## monoclinic Ta2MoCB2 (Pm)
r²SCAN results
mean distance from the B site to its 5 nearest neighbours: 2.092 Å